Calculated properties

- BN, neutral V_N in a sheet, biaxial ε∥ = +1.6%, cell size 32 atoms, N-rich chemical potentials: MACE-MPA-0+D3(BJ) (machine-learned potential) defect formation enthalpy ΔHf 6.19 eV
- C2K2Pd [P-3m1], neutral V_C, 30-atom supercell, elemental reference states: DFT-PBE defect formation enthalpy ΔHf 4.01 eV
- TiSn3S7Se [Cm], neutral Sn vacancy (next to 6 S), 24-atom cell, from the pure elements: DFT-r2SCAN defect formation enthalpy ΔHf 2.31 eV
- TaMoN2 [P3m1], neutral H interstitial, 32-atom cell, from the pure elements: DFT-r2SCAN defect formation enthalpy ΔHf 2.04 eV
- SeTe [P2], neutral Se_Te (next to 1 Se and 1 Te), selenium-rich, 24 atoms/cell: rVV10 defect formation enthalpy ΔHf 0.00 eV
- TaSi2 [P3212], neutral Si vacancy, 27-atom cell, Ta-rich: DFT-PBEsol defect formation enthalpy ΔHf 1.65 eV
- Ge2N4Si [I-42d], neutral N_i, 28-atom supercell, elemental reference states: r²SCAN+D3(BJ) (remark: doubtful: it includes the strain energy of another functional's geometry) defect formation enthalpy ΔHf 4.34 eV
- AlGaO3 [R3c], neutral V_Al, 40-atom supercell, elemental reference states: DFT (LDA) defect formation enthalpy ΔHf 13.07 eV
- HfZr2SnS8 [C2/m], neutral S interstitial, 24-atom cell, from the pure elements: MACE-MPA-0 (machine-learned potential) defect formation enthalpy ΔHf 0.55 eV
- Br4K2Pt [P4/mmm], neutral Pt_Br, (001) biaxial strain ε = +2.4% (indexed on the ordered crystal's axes), 28 atoms per cell, elemental reference states: AM05 (remark: doubtful: it includes the strain energy of another functional's geometry) defect formation enthalpy ΔHf 5.47 eV
- GaSe, neutral Se vacancy in a sheet, 64-atom cell, Ga-rich: DFT (LDA) (remark: doubtful: it includes the strain energy of another functional's geometry) defect formation enthalpy ΔHf 1.99 eV
- CdZnSSe [Pmm2], neutral Zn vacancy, 32-atom cell, from the pure elements: PET-OMat-S (machine-learned potential) defect formation enthalpy ΔHf 3.44 eV
- NbSe4W [P-6m2], neutral Se_W, 24-atom supercell, elemental reference states: PBE+D3(BJ) defect formation enthalpy ΔHf 4.18 eV
- In2SSe [P-3m1], neutral In_i, 32-atom supercell, elemental reference states: PBE+D3(BJ) (remark: doubtful) defect formation enthalpy ΔHf 1.22 eV
- NbSe8W3 [Pmm2], neutral V_Se (site 2 of 4), 24-atom supercell, elemental reference states: PBE+D3(BJ) defect formation enthalpy ΔHf 2.72 eV
- Bi4GeTe7 [P-3m1], neutral Te_i, 36-atom supercell, elemental reference states: MACE-MPA-0 (machine-learned potential) (remark: doubtful: it includes the strain energy of another functional's geometry) defect formation enthalpy ΔHf 1.30 eV
- Co3NiSi8 [Cmmm], neutral H interstitial, 24-atom cell, from the pure elements: PET-OMat-S (machine-learned potential) defect formation enthalpy ΔHf 0.96 eV
- Pb2S3Se3Sn4 [Pm], neutral Se_Pb (next to 5 S and 1 Se), 24-atom supercell, elemental reference states: DFT-r2SCAN (remark: doubtful: it includes the strain energy of another functional's geometry) defect formation enthalpy ΔHf 2.17 eV
- Ga4SSe3 [P3m1], neutral Li_i, 32-atom supercell, elemental reference states: PBE+D3(BJ) defect formation enthalpy ΔHf -0.35 eV
- AlInNSb [R3m], neutral Al_i, 28-atom supercell, elemental reference states: MACE-MPA-0 (machine-learned potential) defect formation enthalpy ΔHf 0.40 eV
- AuCu3-type In3Y, neutral V_In, indium-rich, 32 atoms/cell: DFT-r2SCAN (remark: doubtful: it includes the strain energy of another functional's geometry) defect formation enthalpy ΔHf 0.81 eV
- COZr2 [P4/mmm], neutral O_i, 32-atom supercell, elemental reference states: DFT-PBEsol defect formation enthalpy ΔHf -1.52 eV
- C2VZr [P4/mmm], neutral v_C (next to 2 V and 4 Zr), biaxially strained by +1.5% in the (001) plane, supercell of 32 atoms, pure-element chemical potentials: DFT-r2SCAN defect formation enthalpy ΔHf 0.51 eV
- NbO4Sc [P21], neutral O_i, 24-atom supercell, elemental reference states: MACE-MPA-0 (machine-learned potential) defect formation enthalpy ΔHf 0.46 eV
- B2C4Li [Cmmm], neutral C_B, 28-atom supercell, elemental reference states: SCAN (remark: doubtful: it includes the strain energy of another functional's geometry) defect formation enthalpy ΔHf -1.32 eV
- AlGa3N4 [Cmm2], neutral Ga_Al, biaxially strained by +1% in the (110) plane, supercell of 32 atoms, pure-element chemical potentials: MACE-MPA-0 (machine-learned potential) defect formation enthalpy ΔHf 1.88 eV
- Ca2HN [P-3m1], neutral V_N, 36-atom supercell, elemental reference states: MACE-MPA-0 (machine-learned potential) defect formation enthalpy ΔHf 2.37 eV
- BrCl3N4Zr4, neutral V_Cl (site 1 of 2) in a sheet, 36-atom supercell, elemental reference states: MACE-MPA-0+D3(BJ) (machine-learned potential) defect formation enthalpy ΔHf 3.29 eV
- MgO6Sb2 [P42/mnm], neutral V_O (site 1 of 2), 36-atom supercell, elemental reference states: DFT-r2SCAN defect formation enthalpy ΔHf 4.12 eV
- Mg3ZnO4 [Pmm2], neutral O vacancy (site 1 of 4), under +0.75% of biaxial strain in the (010) plane ({0001} on the underlying hexagonal axes), 32-atom cell, from the pure elements: MS2 (remark: doubtful: it includes the strain energy of another functional's geometry) defect formation enthalpy ΔHf 5.47 eV
- GeSi2 [Imm2], neutral H_i, silicon-rich, 30 atoms/cell: PET-OMat-S (machine-learned potential) defect formation enthalpy ΔHf 1.27 eV
- Al7Cu [P2/m], neutral V_Al (site 4 of 5), aluminum-rich, 32 atoms/cell: DFT-PBEsol defect formation enthalpy ΔHf 0.68 eV